Calculations on ScAlO3 (R3m) with HSE06 yield a frequency of the most intense IR-active phonon with the HSE06 hybrid functional of 378 cm⁻¹, an IR intensity of the strongest mode (HSE06) of 1530 km/mol per formula unit, a volume-normalized sum of all IR mode intensities calculated with HSE06 of 88.24 km/mol per Å³, a strongest IR line intensity normalized to the sum of all IR intensities, calculated with HSE06 of 34 % and a highest zone-centre vibrational wavenumber from HSE06, excluding the LO shift of 689 cm⁻¹.
With HSE06, we obtain for In3Ga4Sb3Te6 (F222) (remark: with a line 90% as strong at 153 cm⁻¹) a frequency of the most intense IR-active phonon with the HSE06 hybrid functional of 220 cm⁻¹.
Calculations on ZnNi3O4 (Pm-3m) with HSE06 yield a frequency of the most intense IR-active phonon with the HSE06 hybrid functional of 354 cm⁻¹, an IR intensity of the strongest mode (HSE06) of 4472 km/mol per formula unit, a volume-normalized sum of all IR mode intensities calculated with HSE06 of 62.71 km/mol per Å³, a strongest IR line intensity normalized to the sum of all IR intensities, calculated with HSE06 of 96 % and a highest zone-centre vibrational wavenumber from HSE06, excluding the LO shift of 483 cm⁻¹.
With HSE06+D3, we obtain for IBr (Pnma) a frequency of the most intense IR-active phonon with the HSE06 hybrid functional of 227 cm⁻¹, an IR intensity of the strongest mode (HSE06) of 64 km/mol per formula unit, a volume-normalized sum of all IR mode intensities calculated with HSE06 of 2.27 km/mol per Å³, a strongest IR line intensity normalized to the sum of all IR intensities, calculated with HSE06 of 41 % and a highest zone-centre vibrational wavenumber from HSE06, excluding the LO shift of 235 cm⁻¹.
Calculations on LiCuO (I4/mmm) with HSE06 yield a frequency of the most intense IR-active phonon with the HSE06 hybrid functional of 579 cm⁻¹, an IR intensity of the strongest mode (HSE06) of 500 km/mol per formula unit, a volume-normalized sum of all IR mode intensities calculated with HSE06 of 31.23 km/mol per Å³, a strongest IR line intensity normalized to the sum of all IR intensities, calculated with HSE06 of 47 % and a highest zone-centre vibrational wavenumber from HSE06, excluding the LO shift of 627 cm⁻¹.